CaYC4 (#65), +2% uniaxial strain along [001]; r2SCAN; first-shell Y bond distance (max.) 2.766 Å; mean transverse strain ε_trans -0.236 %
orthorhombic LaYO3 (#62), -2.4% biaxial strain in the (001) plane; r2SCAN; first-shell Y bond distance (max.) 2.247 Å; out-of-plane strain normal to (001) 2.084 %